Calculated properties

At the r2SCAN molecular dynamics level, the recoil ejection of N from the surface of bare cubic TaN(100) (kick along the outward normal to the N atom, which has 5 N-Ta bonds to the surface and is outermost, 0.77 nm² cell at 0 K, one trajectory after a recoil of 7.99 eV) shows an outward normal displacement of N at t = 5.21 fs of 0.54 Å, an outward normal displacement of N at t = 10.87 fs of 1.07 Å, an outward normal displacement of N at t = 16.46 fs of 1.51 Å, an outward normal displacement of N at t = 25.55 fs of 2.03 Å, an outward normal displacement of N at t = 38.98 fs of 2.55 Å and an outward normal displacement of N at t = 55.73 fs of 3.05 Å.